DFT results

compound & space group & experimental value & theory & result \\
\hline
cubic ThO$_2$ & - & band gap 5.75 eV & HSE & computed band gap 6.12 eV \\
Ta2Cr3B4 & P21/c & - & r²SCAN & shear modulus 225 GPa; Young's modulus 543 GPa \\
(311) La$_2$AgAuCd surface & Cmmm & - & r²SCAN & work function 3.07 eV \\
Sr$_2$CaP$_2$ & Pnma & - & LAK & net magnetic moment 0.00 μB/atom \\
LiCu$_2$TaSe$_4$ & P$\bar{4}$2m & - & HSE06 with spin-orbit coupling & computed band gap 2.33 eV \\
CdGa$_4$Sb$_4$Se & R3m & - & r²SCAN+rVV10 & bulk modulus 55 GPa \\
CaMg$_2$N$_2$ & P$\bar{3}$m1 & - & diffusion Monte Carlo on cohesion (with LDA's fixed nodes) & cohesive energy by diffusion Monte Carlo 3.86 eV per atom \\
(102) BaSrSiO$_4$ surface & P2$_1$/m & - & r²SCAN+rVV10 & surface energy 0.80 J/m2 \\